Calculated properties

Task: estimate the HSE06+BSE result for BaHfV₂O₈ (barium hafnium vanadium oxide) (space group P-3m1).
Answer: lowest direct exciton binding energy 1.630 eV, E_opt (first bright exciton) 3.201 eV and BSE refractive index at 589 nm 1.981

Q: What does HSE06+BSE give for ZnMoO4 (space group P2/c) (+3% uniaxial strain along [001], other dimensions held)?
A: The lowest direct exciton binding energy is 0.540 eV, the E_opt (first bright exciton) is 3.231 eV and the BSE refractive index at 589 nm is 2.423.